First-principles data

Formula  Space group  System  Functional  Result  experimental value
Co4Pt  I4/m  -  PET-OMat-S (machine-learned potential)  lowest optical phonon at the zone centre (negative if imaginary) 145.9 cm⁻¹  -
Ag3Cd2HgP3S12  C2  -  r²SCAN  mean distance from Hg to its 4 nearest neighbours 2.575 Å; mean distance from Cd to its 4 nearest neighbours 2.552 Å  -
TiZn₃Zr₂(101)  P4/mmm  d_slab = 9.2 Å  PBEsol  surface energy 2.12 J/m²  -
In₂IrSr₂  C2/m  -  optB88-vdW  density of states within about 0.4 eV of the Fermi level 0.659 states/eV per atom  -
Au₂Mg₃Sc₂Zn  P4̄m2  Ni_Zn, 1 out of 4  rVV10  density of states within about 0.4 eV of the Fermi level 0.544 states/eV per atom  -
MgZn7O8  R3m  neutral O vacancy (site 2 of 8), 48-atom cell, from the pure elements  r²SCAN  formation energy 4.11 eV  -
CaPdPtGe2  I-4m2  (100) surface, 6.4 Å film  optB88-vdW  density of states within about 0.2 eV of the Fermi level 0.423 states/eV per atom  -
Mo₃S₂Se₈W₂  -  isolated sheet  HSE06  ionization potential 5.69 eV  -
Ta19MoNb4C12  P3m1  -  HISS  density of states within about 0.4 eV of the Fermi level 0.225 states/eV per atom  -
MoO₃ (molybdenum trioxide)  Cc  -  PBEsol  lattice constant a 9.312 Å; lattice constant b 5.371 Å; lattice constant c 5.438 Å; density 4.302 g/cm³; mean distance to the nearest neighbour 1.764 Å; β of the conventional cell 125.2 °  MoO3 (orthorhombic, Pnma): density = 4.692 g/cm³
Al₃Ga₂InSb₆  Cm  Hᵢ[0], supercell of 36 atoms  r²SCAN  largest shift of a host atom 0.478 Å  -
As₄MgSn₂Zn  I4̄  -  HSE06  computed widest gap near the Fermi level 1.005 eV; computed gap between filled and empty levels 1.005 eV  -